Simulation summary

Sr<sub>2</sub>PdSn<sub>3</sub> (#8) by r²SCAN → mean Bader charge (Sr) 1.34 e, mean Bader charge (Pd) -1.02 e, mean Bader charge (Sn) -0.55 e
CsRb<sub>2</sub>YCl<sub>6</sub> (#14) by r2SCAN+rVV10 → mean Bader charge (Cs) 0.87 e, mean Bader charge (Rb) 0.87 e, mean Bader charge (Y) 2.19 e, mean Bader charge (Cl) -0.80 e
RbPb2NpCl8 (P2/m) by r2SCAN+U → mean Bader charge (Rb) 0.87 e, mean Bader charge (Pb) 1.37 e, mean Bader charge (Np) 2.13 e, mean Bader charge (Cl) -0.72 e
BaFe(PO4)(OH) (P212121) by r2SCAN+U → mean Bader charge (Ba) 1.68 e, mean Bader charge (Fe) 1.49 e, mean Bader charge (H) 0.57 e, mean Bader charge (P) 3.86 e, mean Bader charge (O) -1.52 e
In<sub>2</sub>O<sub>3</sub> (#148) by r²SCAN → mean Bader charge (In) 1.94 e, mean Bader charge (O) -1.30 e
Pd<sub>8</sub>InGe<sub>2</sub> (#71) by r²SCAN → mean Bader charge (Pd) -0.22 e, mean Bader charge (In) 0.84 e, mean Bader charge (Ge) 0.48 e
Rb<sub>2</sub>Ce<sub>2</sub>MgSe<sub>6</sub> (#12) by r2SCAN+rVV10 → mean Bader charge (Rb) 0.81 e, mean Bader charge (Ce) 1.86 e, mean Bader charge (Mg) 1.69 e, mean Bader charge (Se) -1.17 e
Li2Ga (Cmcm) by r²SCAN → mean Bader charge (Li) 0.84 e, mean Bader charge (Ga) -1.68 e